| Formula | Symmetry | System | Method | Remark | Surface energy [J/m²] |
|---|---|---|---|---|---|
| Sc2AgGa(110) surface | P4/mmm, tetragonal | 11.7 Å film | PET-OMAD-S (machine-learned potential) | - | 1.20 |
| TiNi6Ge6 | P6/mmm | (10-11) surface, 11.3 Å film | DFT (r2SCAN) | doubtful: it includes the strain energy of another functional's geometry | 1.39 |